Task: estimate the r2SCAN ΔSCF on r2SCAN+rVV10 geometries result for a surface Ti atom (bonded to 5 O, and to O of the adsorbate; 1.3 Å below the adsorbate-free surface's top heavy atom) beside the adsorbed product of the step O-TiI3* + H2O → O-TiI2(OH)* + HI (earlier: TiI4 binds at O-H and loses I as HI) on OH-terminated anatase TiO2(001) (4.7 terminal OH nm⁻²) (at a coverage of 0.78/nm²) (remark: its lab check passed, but had no case like this; the real surface's full reconstruction is left out; the product may have lower forms; less sure for a transition metal in a compound).
Answer: Ti 2p3/2 CLS in the initial-state approximation, relative to the substrate peak -0.12 eV

Q: What does HISS give for Ga on Hf's site near the interface of amorphous HfO2 on amorphous In3GaZn2O8 (5.8 Å into the amorphous HfO2 from interface 2, at a site bonded to 6 O) (remark: one site in one model; involves a charge at which the stack's own anions bond to each other; the same calculation in HSE06 missed its lab check)?
A: The trap energy E_T − E_V for the +1/-1 transition, with respect to the a-In3GaZn2O8 valence band is 1.82 eV.

Q: What does HSE06 give for Ni on B's site in BN in F-43m (charge -1, spin 1, about Cs symmetry, nucleus: B with 4 N at 1.50 to 1.58 Å, 2.64 Å from the atom with the most spin, mean of 2 alike) (remark: in a test radical the isotropic part was over 25% off the all-electron value)?
A: The isotropic ¹¹B hyperfine coupling constant is -2.17 MHz and the ¹¹B anisotropic hyperfine constant b (A∥ = a + 2b) is 1.19 MHz.

Q: What does r2SCAN molecular dynamics give for the recoil ejection of Si(OH) from the surface of Si0.5Ge0.5(100):OH,H with OH at the Si and H at the Ge of each dimer, alternating sides of the row (7.605 eV of recoil energy imparted along the outward normal to the entire Si(OH) moiety, attached via 3 Si–Ge bonds with its Si lying 2.10 Å beneath the topmost atom, 1.22 nm² simulation cell, 0 K, single run)?
A: The atomic-sphere magnetic moment of the Si(OH) group at t = 105.96 fs is 0.18 μB and the atomic-sphere magnetic moment of the Si(OH) group at t = 131.4 fs is 0.20 μB.

Task: estimate the r2SCAN+rVV10 result for the reaction Ta-N + NH3 → Ta-NH2 + H-N of one molecule with one Ta-N bond in Ta3N5 in the amorphous state (reaction at one typical 2.06 Å bond, where the attacked Ta has 5 N ligands and the departing N binds 4 Ta at 100°, 112° and 134° to that bond) (remark: a learned potential made the glass; other bonds change too).
Answer: ZPE(pre-reaction complex) − ZPE(free molecule) − ZPE(empty glass) 0.15 eV

Q: What does r2SCAN+rVV10 give for a surface N atom (bonded to H and 3 Ti, and to Hf of the adsorbate; donating an H bond to I; 0.1 Å above the adsorbate-free surface's top heavy atom; one of 3 alike) beside intact adsorbed HfI4 on TiN(111), with a full layer of NH in the places of the next N (coverage 1.08 per nm²) (remark: an idealized termination)?
A: The internuclear distance of the nitrogen-hydrogen bond is 1.03 angstrom, the d_min(N–Ti) is 2.06 angstrom, the maximum bond distance r_max(N–Ti) is 2.19 angstrom, the N–Hf bond length to the adsorbate is 2.34 angstrom and the H···I distance as donor D in D–H···I is 2.58 angstrom.

Q: What does r²SCAN give for one H sitting in an O vacancy of amorphous In-Si oxide having In:Si = 14:1 (average over sites, Fermi energy at the conduction band bottom, with respect to ½O2 and ½H2) (remark: a learned potential made the glass; not checked against measurements; some of its traps are shallow in r2SCAN, and may ionise in a larger cell; at some sites another trap is over 1 eV lower)?
A: The formation energy of the defect in the -1 charge state is 5.30 eV.

Task: estimate the r²SCAN result for Ge on Ta's site in amorphous Ta4N (mean over sites) (remark: not checked against measurements; a learned potential made the glass; other atoms move most in some hops; some hops don't start from their lowest state; some hops differ from the host atom's; sites were chosen for an easy hop of the host's atom).
Answer: vacancy-hop activation energy relative to Ta self-diffusion (migration barrier difference minus binding energy) -0.13 eV

Task: estimate the detailed balance with unit sticking on r2SCAN+rVV10//rev-vdW-DF2 result for Al(CH3)ClI on Al/Cu-terminated θ-CuAl2(101) (remark: the same calculation in rev-vdW-DF2 missed its lab check on binding energies).
Answer: common logarithm of the desorption rate coefficient k_des in s⁻¹ at 200 °C -1.2, common logarithm of the desorption rate coefficient k_des in s⁻¹ at 300 °C 2.0 and common logarithm of the desorption rate coefficient k_des in s⁻¹ at 400 °C 4.2

Task: estimate the r2SCAN-D4//PBE0-D3(BJ) result for the gas-phase reaction Ru(CO)4(OH2) → Ru(CO)4 + H2O (remark: this method missed its lab check).
Answer: reaction enthalpy for bond cleavage at 298 K 36.3 kJ/mol

Q: What does ωB97X-D3(BJ) give for the product complex of the gas-phase reaction Mo(N(CH3)2)4 + cyclo[NHSiH2NHSiH2] → Mo(cyclo[NSiH2NHSiH2])(N(CH3)2)3 + HN(CH3)2 (singlet; second reactant: a molecular model of a silazane ring of two Si; surface modeled: silicon nitride) (remark: a structure keeps a stray imaginary mode)?
A: The S_rel (298 K, 1 bar, separated reactants as zero) is -178.0 J/(mol K).

Task: estimate the harmonic transition-state theory on rev-vdW-DF2 result for the reaction Ir(CH2CHCHCH2)(Cp)* → Ir(Cp)* + CH2CHCHCH2* on Ir(211) precovered with 7.7 NH per nm² (periodic surface cell of 1.82 square nanometres) (remark: this method missed its lab check on clean surfaces' barriers; the barrier may be too high, as the path starts above the reactants' lowest state; may be too fast, as any rise to the separated fragments isn't counted).
Answer: log10 k_f(200 °C) in s⁻¹ 9.7, log10 k_f(300 °C) in s⁻¹ 10.2 and log10 k_f(400 °C) in s⁻¹ 10.6